Task: estimate the RPBE//rev-vdW-DF2 result for SiH2Cl2 adsorbed on Ru/Si-terminated CsCl-type RuSi(110) precovered with 2.1 tmm per nm² (0.97 nm² cell, tmm: trimethylenemethane) (remark: the same calculation in rev-vdW-DF2 missed its lab check on clean surfaces; the surface itself rearranges; the layer rearranges into a higher form than its reference, and a lower one may exist; an adsorbed state may be short-lived; it may split as it lands).
Answer: E_ads (negative if bound) 0.01 eV and coverage-induced change in adsorption energy from the clean surface (positive if weaker) 0.79 eV